DFT results

DFT (PBEsol) gives a (110)-oriented surface of PdIr (No. 123) (t_film = 5.8 Å) a near-Fermi-level density of states (DOS, window half-width ≈ 0.2 eV) of 1.700 states/eV per atom.
vdW-DF-cx gives a (010)-oriented surface of TiSi (No. 65) (t_film = 12.7 Å) a near-Fermi-level density of states (DOS, window half-width ≈ 0.2 eV) of 0.682 states/eV per atom.
DFT (PBE) predicts that a (001)-oriented surface of LiGe (No. 141) (t_film = 17.1 Å) has a near-Fermi-level density of states (DOS, window half-width ≈ 0.2 eV) of 0.203 states/eV per atom.
DFT (PBE) gives a (010)-oriented surface of ordered Ta0.4Nb0.6N (No. 38) (t_film = 22.2 Å) a near-Fermi-level density of states (DOS, window half-width ≈ 0.2 eV) of 0.263 states/eV per atom.
r2SCAN meta-GGA predicts that a (001)-oriented surface of Si2C (No. 227) (t_film = 4.0 Å) (remark: doubtful) has a near-Fermi-level density of states (DOS, window half-width ≈ 0.2 eV) of 0.313 states/eV per atom.
PW91 predicts that InAgTe2 (No. 160) has a near-Fermi-level density of states (DOS, window half-width ≈ 0.2 eV) of 0.475 states/eV per atom and an average electron speed at the Fermi level of 6.189 10⁵ m/s.
DFT (PBE) predicts that a (100)-oriented surface of orthorhombic PtSi (No. 62) (t_film = 5.7 Å) has a near-Fermi-level density of states (DOS, window half-width ≈ 0.2 eV) of 0.647 states/eV per atom.
DFT (PBE) predicts that a film with its surfaces parallel to the (110) planes of PtNi (around 12 Å thick, {100} surface in the parent cubic setting, substitutional Cu on the outermost Pt sites) has a near-Fermi-level density of states (DOS, window half-width ≈ 0.2 eV) of 1.460 states/eV per atom, a DOS spin polarization near E_F of -62.31 % and a largest atomic spin magnetic moment of 0.733 Bohr magnetons.
PBEsol+SOC predicts that a (11-20)-oriented surface of NbP (No. 187) (t_film = 8.2 Å) has a near-Fermi-level density of states (DOS, window half-width ≈ 0.2 eV) of 0.540 states/eV per atom.
DFT (PBEsol) gives a (001)-oriented surface of NbPS (No. 71) (t_film = 17.9 Å) a near-Fermi-level density of states (DOS, window half-width ≈ 0.2 eV) of 0.429 states/eV per atom.
PW91 gives ordered W0.5Mo0.5Si2 (No. 123) a near-Fermi-level density of states (DOS, window half-width ≈ 0.2 eV) of 0.086 states/eV per atom.
optB88-vdW predicts that a (100)-oriented surface of ordered Zr0.5Ti0.5Si (No. 31) (t_film = 3.7 Å) has a near-Fermi-level density of states (DOS, window half-width ≈ 0.2 eV) of 0.778 states/eV per atom.
DFT (PBE) gives a (100)-oriented surface of tetragonal MoO2 (t_film = 11.7 Å) a near-Fermi-level density of states (DOS, window half-width ≈ 0.2 eV) of 0.384 states/eV per atom, a DOS spin polarization near E_F of 29.41 % and a largest atomic spin magnetic moment of 1.832 Bohr magnetons.
r2SCAN meta-GGA gives a 2D sheet of SnTaSe4 (No. 10) (2 layers thick) a near-Fermi-level density of states (DOS, window half-width ≈ 0.2 eV) of 0.382 states/eV per atom.
DFT-LDA gives ordered Zr0.5Ti0.5Se2 (No. 10) a near-Fermi-level density of states (DOS, window half-width ≈ 0.2 eV) of 0.232 states/eV per atom.
r2SCAN+rVV10 gives MoCrSi2 (P21) a near-Fermi-level density of states (DOS, window half-width ≈ 0.2 eV) of 0.817 states/eV per atom.
SCAN predicts that Si2CGe (P3m1) has a near-Fermi-level density of states (DOS, window half-width ≈ 0.2 eV) of 0.229 states/eV per atom.
r2SCAN meta-GGA gives the (0001) surface of WCoAl (P3112) (10.7 Å film) a near-Fermi-level density of states (DOS, window half-width ≈ 0.2 eV) of 0.571 states/eV per atom.
r2SCAN+rVV10 predicts that the (100) surface of LaOs2Si2 (I4/mmm) (8.4 Å film) has a near-Fermi-level density of states (DOS, window half-width ≈ 0.2 eV) of 0.825 states/eV per atom.
DFT (PBE) predicts that a (111)-oriented surface of Al (No. 225) (t_film = 9.3 Å) has a near-Fermi-level density of states (DOS, window half-width ≈ 0.2 eV) of 0.487 states/eV per atom.
DFT (PBEsol) predicts that NiCoMn2 (No. 123) has a near-Fermi-level density of states (DOS, window half-width ≈ 0.2 eV) of 0.827 states/eV per atom, an average electron speed at the Fermi level of 2.570 10⁵ m/s, a DOS spin polarization near E_F of 42.92 % and a largest atomic spin magnetic moment of 3.087 Bohr magnetons.
LDA (VWN) gives the (100) surface of TiMo (Cmmm) (9.5 Å film) a near-Fermi-level density of states (DOS, window half-width ≈ 0.2 eV) of 1.344 states/eV per atom.
r2SCAN meta-GGA predicts that InGaTe2 (R-3m) has a near-Fermi-level density of states (DOS, window half-width ≈ 0.2 eV) of 0.423 states/eV per atom and an average electron speed at the Fermi level of 8.661 10⁵ m/s.
DFT-LDA gives a (010)-oriented surface of CoFe3 (No. 65) (t_film = 6.0 Å) a near-Fermi-level density of states (DOS, window half-width ≈ 0.2 eV) of 1.046 states/eV per atom, a DOS spin polarization near E_F of -51.54 % and a largest atomic spin magnetic moment of 2.658 Bohr magnetons.
AM05 gives a film with its surfaces parallel to the (101) planes of CuO (t ≈ 8 Å, outermost O atoms replaced with S) a near-Fermi-level density of states (DOS, window half-width ≈ 0.2 eV) of 0.489 states/eV per atom, a DOS spin polarization near E_F of 3.30 % and a largest atomic spin magnetic moment of 0.235 Bohr magnetons.
DFT (PBEsol) predicts that a (001)-oriented surface of NbZr (No. 11) (t_film = 17.0 Å) has a near-Fermi-level density of states (DOS, window half-width ≈ 0.2 eV) of 1.353 states/eV per atom.
DFT (PBE) gives the (001) surface of PtGe2 (Pnnm) (5.8 Å film) a near-Fermi-level density of states (DOS, window half-width ≈ 0.2 eV) of 0.502 states/eV per atom.
DFT-LDA predicts that a film with its surfaces parallel to the (001) planes of FeB (t ≈ 7 Å, outermost B atoms replaced with Ga) has a near-Fermi-level density of states (DOS, window half-width ≈ 0.2 eV) of 0.750 states/eV per atom, a DOS spin polarization near E_F of -42.61 % and a largest atomic spin magnetic moment of 1.511 Bohr magnetons.
PBE+SOC predicts that a (001)-oriented surface of face-centered cubic Cd (t_film = 13.5 Å) (remark: doubtful) has a near-Fermi-level density of states (DOS, window half-width ≈ 0.2 eV) of 0.389 states/eV per atom.
DFT (PBEsol) gives a film with its surfaces parallel to the (110) planes of Al2CuCo (t ≈ 10 Å, outermost Al atoms replaced with Sn) a near-Fermi-level density of states (DOS, window half-width ≈ 0.2 eV) of 0.543 states/eV per atom.
PBE+U predicts that the (110) surface of ZrTi2N2O (I4mm) (8.7 Å film) has a near-Fermi-level density of states (DOS, window half-width ≈ 0.2 eV) of 0.467 states/eV per atom.
rev-vdW-DF2 gives PdTa2S6 (No. 12) a near-Fermi-level density of states (DOS, window half-width ≈ 0.2 eV) of 0.136 states/eV per atom.